Computed values

Q: What does GGA-PBEsol give for NaAgAl2S2Te2 in C2?
A: The ΘD (elastic) is 219.6 K.

Q: What does MS0 give for BaAuCd3 in I4mm?
A: The average DOS within approximately ±0.2 eV of the Fermi level is 0.583 states/eV per atom.